Simulation summary

* bare WC(0001), ending in W, surface C atom (bonded to 6 W; 1.4 Å below the surface's top heavy atom; one of 12 alike): RPBE ΔSCF on r2SCAN+rVV10 geometries (remark: its lab check passed, but had no case like this; the slab is probably too thin, so it may be 0.4 eV off) C 1s XPS peak position on a Fermi-referenced binding-energy scale calibrated with one measured line 283.45 eV, C 1s binding energy shift relative to the substrate peak 0.65 eV
* R3m phase of InGaZnO₄ with zirconium impurities occupying 6.25% of the gallium lattice sites (7.7×10²⁰ per cm³), crystal with Ga and Zn in separate layers, periodic array of neutral dopants, at the undoped r2SCAN lattice, site symmetry 3m: r2SCAN (remark: not checked against measurements) ⟨dNN⟩ around Zr 2.023 Å, distance from Zr to its closest neighboring atom 1.991 Å, maximum nearest-neighbor (NN) distance d_max of Zr 2.078 Å, Zr off-center displacement 0.02 Å, ⟨dNN⟩ of the replaced atom in the pure host 1.932 Å
* β-trisilicon tetranitride, lithium at an interstitial site (Liᵢ), 1E20 defects/cc, defect charge +1, free-carrier scattering off: r2SCAN + T-matrix and Boltzmann transport (remark: this method missed its lab check on dopants that give free carriers; the defect's scattering is probably a little low; this method makes the pure crystal's conductivity far too high; rough, as an atom is too loosely held to be harmonic) ⟨τph-def⁻¹⟩ at 2 THz (IFC perturbation only) 0.11 ns⁻¹, ⟨τph-def⁻¹⟩ at 3 THz (IFC perturbation only) 0.90 ns⁻¹, ⟨τph-def⁻¹⟩ at 4 THz (IFC perturbation only) 1.2 ns⁻¹, ⟨τph-def⁻¹⟩ at 6 THz (IFC perturbation only) 6.4 ns⁻¹, ⟨τph-def⁻¹⟩ at 8 THz (IFC perturbation only) 30 ns⁻¹, ⟨τph-def⁻¹⟩ at 12 THz (IFC perturbation only) 25 ns⁻¹
* LiNbO3-type lithium metatantalate, ruthenium incorporated on the tantalum sublattice (Ru(Ta)): HSE06 ZPL energy for hole capture by the -1 charge state 2.80 eV, E_rel (h⁺ capture at q = -1) 0.85 eV, mean phonon energy Eph for capture of a hole by the -1 charge state 87 meV, lower bound on the HR factor for hole capture at charge -1 9.8, classical barrier for nonradiative hole capture in charge state -1 1.12 eV, Eem (radiative h⁺ capture, initial charge -1) 1.95 eV
* monolayer SnTe (SnS type), at +4% biaxial strain, in a form with the polar displacement turned along the zigzag axis, on the polar form's lattice: r2SCAN (remark: not checked against measurements) relative energy (polar phase set to zero) 70.70 meV per 4-atom cell
* sinoite (disilicon dinitride oxide), boron–hydrogen complex (B(Si)–Hᵢ), charge -1, spin 1/2, about C1 symmetry, nucleus: Si with 1 O at 1.64 Å and 3 N at 1.71 to 1.74 Å, 2.82 Å from the atom with the most spin: r2SCAN on HSE06 geometries (remark: this charge is never the stable one; the isotropic part lacks core polarization) Fermi-contact hyperfine coupling a for silicon-29 -2.73 MHz, silicon-29 dipolar hyperfine coupling constant (A∥ − A_iso)/2 -0.49 MHz
* neutral Cl atom interacting with a neutral Ca atom in vacuum, lowest state found, impact parameter b = 0, vs. Ecm: scalar-relativistic r2SCAN (remark: not checked against measurements) distance of closest approach r0 at E = 1000 eV 0.4581 Å, distance of closest approach r0 at E = 3000 eV 0.2972 Å
* rutile TiO2 with 2 Al for Ti and 1 O vacancy in 8 formula units, lowest arrangement found, (101) film at -1% biaxial strain, space group P1, the ideal rutile cell's axes: PBEsol (remark: the same calculation in r2SCAN+rVV10 missed its lab check; r2SCAN+rVV10 missed a lab check of how strain shifts anatase's soft mode; undoped rutile TiO2 comes out much too soft) frequency of the a-polarised soft phonon 266 1/cm, soft-mode frequency (E ∥ b) 266 1/cm, soft-mode frequency ωs in the c direction 127 1/cm, ratio of the soft-mode dielectric strength to the ionic permittivity along a 0.17, ratio of the soft-mode dielectric strength to the ionic permittivity along b 0.12, fraction of the c-axis ionic permittivity due to the soft mode 0.23
* the reaction SiBr2I* → SiBr2* + I* on Si-terminated tetragonal MoSi2(112): harmonic transition-state theory on RPBE//rev-vdW-DF2 (remark: the saddle is mainly another motion than the bond's breaking) log10(k1/s⁻¹), forward step, T = 200 °C 8.3, log10(k1/s⁻¹), forward step, T = 300 °C 9.0, log10(k1/s⁻¹), forward step, T = 400 °C 9.5, log10 of the backward rate constant in site⁻¹ s⁻¹ at 300 °C and unit coverages 6.3
* the aqueous cleavage of the Si-Si bond of SiH2(OH)-SiH2BH3⁻ (a cluster model of boron-doped silicon) by water, 3 further explicit waters, in pure water, direct path with no adduct: r2SCAN-D4/SMD//B3LYP-D4 (remark: this method missed its lab check) overall free-energy barrier ΔG‡ (25 °C, largest climb from the reactants or any earlier minimum) 162.3 kJ/mol, lg(k/s⁻¹) per bond from Eyring theory in pure H2O at 25 °C -15.6
* gas-phase ligand-exchange reaction SiCl₄ + BH₃ → SiHCl₃ + BH₂Cl: ωB97X-D3(BJ) entropy of the singlet transition state relative to the separated reactants at 298 K and 1 bar -138.8 J/(mol K), ZPE correction to the singlet barrier height measured from the isolated reactants 14.6 kJ/mol
* W(110) (clean surface), HfCl4 adsorbed, simulation cell cross-section 1.13 nm²: transition-state theory on r2SCAN+rVV10 Ea(molecular desorption, 250 °C) in the Arrhenius rate law 2.98 eV, log10 of the prefactor of molecular desorption in s⁻¹ at 250 °C 17.4, log10 of the first-order rate constant for molecular desorption in s⁻¹ at 150 °C -18.1, log10 of the first-order rate constant for molecular desorption in s⁻¹ at 250 °C -11.3, log10 of the first-order rate constant for molecular desorption in s⁻¹ at 350 °C -6.7, log10 of the first-order rate constant for molecular desorption in s⁻¹ at 450 °C -3.4
* amorphous In-Zn oxide (In:Zn = 1:2), In atom (bonded to 4 O; to 5 O without the defect; 2.15 Å from the defect) at an O vacancy (charge +2; the missing O was bonded to 4 In; nearest metals In at 2.1 Å, In at 2.2 Å, In at 2.4 Å, In at 2.8 Å and Zn at 3.0 Å): r2SCAN (remark: such values missed their lab check, which had only other elements; a learned potential made the glass; includes a lasting rearrangement of the glass) C_Q(¹¹⁵In) 220 MHz, asymmetry parameter η of the electric field gradient tensor 0.69
* GeCl⁺ + F + 2e⁻ channel in electron ionization of gaseous GeFCl: CCSD(T)//ωB97X-D3(BJ) (remark: not checked against measurements) thermodynamic threshold energy at 0 K 12.82 eV
* InGaZnO₄ (amorphous, low density, 5.53 g/cm³), O atom (bonded to 2 In and 1 Zn; 3.99 Å from the defect) at interstitial H (charge +1; as a hydroxyl; nearest metals In at 2.6 Å, In at 2.6 Å, Zn at 2.8 Å, Ga at 3.0 Å and Ga at 3.0 Å): r2SCAN (remark: such values missed their lab check; a learned potential made the glass) oxygen-17 quadrupolar coupling C_Q 3.91 MHz, asymmetry parameter η of the electric field gradient tensor 0.78
* diffusion of the Sc vacancy along the Σ3 (112)[1-10] symmetric tilt grain boundary in L12 Al3Sc: PBEsol (remark: not checked against measurements) ΔE_seg (reference: same defect in bulk Al₃Sc, negative = segregation favored) -0.38 eV
* GaN(0001) surface with spectator H adatoms away from the reaction site, reaction H2(g) + C2H5* → H* + C2H6(g) (exchange with a surface group; the molecule's H atom bonds to the surface group's C atom, and the rest of the molecule stays on the surface) at a surface Ga atom, three-quarters of the surface atoms H-terminated, an adjacent Ga among them, A = 1.05 nm² per cell: RPBE//r2SCAN+rVV10 (remark: not checked against measurements) surface reaction barrier from the adsorbed reactant, E_act 0.93 eV, energy of the transition state above the separated reactants 0.97 eV, reverse activation barrier measured from the adsorbed final state 1.44 eV, overall reaction barrier, maximum energy rise from any state to a subsequent state, including product desorption 0.97 eV
* gas-phase reaction SiCl3(O2CH) → SiHCl3 + CO2: PBE0-D3(BJ) modulus of the imaginary harmonic frequency of the transition structure 493 1/cm, breaking C-H bond length in the transition state 1.446 Å, breaking Si-O bond length in the transition state 1.990 Å, length of the incipient Si-H bond at the first-order saddle point 1.624 Å
* the aqueous cleavage of the Ge-Si bond of Ge(SiH3)F2-SiH3 (a cluster model of SiGe) by HF2⁻, 3 further explicit waters, etchant at 1 mol/L, associative path: r2SCAN-D4/SMD//B3LYP-D4 (remark: this method missed its lab check; the change with temperature is unreliable; B3LYP-D4 and ωB97M-V disagree, so the saddle may be misplaced; ωB97M-V's barriers for Ge and SiGe are far above those from measured etch rates) per-bond log10 TST rate (rate in s⁻¹) for 1 M etchant at T = 80 °C -7.8
* CHOH* → CH* + OH* on Si-terminated Mo₅Si₃(110): harmonic transition-state theory on rev-vdW-DF2 (remark: this method missed its lab check on barriers) log10(k1/s⁻¹), forward step, T = 200 °C 12.8, log10(k1/s⁻¹), forward step, T = 300 °C 12.8, log10(k1/s⁻¹), forward step, T = 400 °C 12.9, log10 of the backward rate constant in site⁻¹ s⁻¹ at 300 °C and unit coverages -0.4
* the reaction 2 Ni(EtCp)2(g) + SiCl4(g) + 4 H2(g) → Ni2Si(s) + 4 EtCpH(g) + 4 HCl(g), EtCpH: 1-ethylcyclopentadiene: rev-vdW-DF2 (remark: this method missed its lab check, putting depositions too far uphill) reaction energy without zero-point or thermal corrections -0.49 eV, reaction Gibbs energy at 200 °C with all gaseous species at partial pressures of 1 bar -1.27 eV, reaction Gibbs energy at 300 °C with all gaseous species at partial pressures of 1 bar -1.48 eV, reaction Gibbs energy at 400 °C with all gaseous species at partial pressures of 1 bar -1.70 eV
* Ga-substituted, otherwise H-terminated Si(001)-2×1 (a single Ga, paired with the first atom in its dimer), reaction Cl* + H* → HCl(g) (recombinative desorption) at neighbouring atoms of two dimers in one row (Si-Cl and Si-H), hydrogen-free gallium atom, 2.36 nm² lateral cell: transition-state theory on rev-vdW-DF2//r2SCAN+rVV10 (remark: r2SCAN+rVV10 missed its lab check on barriers; a lower path may exist; the products lie above the transition state) log10 k (k in s⁻¹) at 400 °C -6.0, log10 k (k in s⁻¹) at 600 °C -1.5, log10 k (k in s⁻¹) at 800 °C 1.4, log10 k (k in s⁻¹) at 1000 °C 3.4
* splitting of chemisorbed N(CH₃)₂ into adsorbed CH₃NCH₂ and a hydrogen adatom on Si-terminated TaSi₂(101̄2): rev-vdW-DF2 (remark: this method missed its lab check) barrier height from the adsorbed reactant to the transition state 1.52 eV
* SiO₂ (amorphous), one CO2 molecule, one amorphous cell, at its Si9O9 ring bottleneck, nearest atom 2.4 Å from the center in the gas-free matrix, minimum penetrant–matrix distance C–O 2.53 Å: r2SCAN+rVV10 (remark: a learned potential made the glass) hop distance over the barrier 3.3 Å, maximum net displacement of a glass atom in the jump over the barrier 0.3 Å, hopping barrier for that one jump from its shallower minimum, using coarser settings 0.17 eV, ETS − E(deeper site) for that single hop at coarser settings 0.30 eV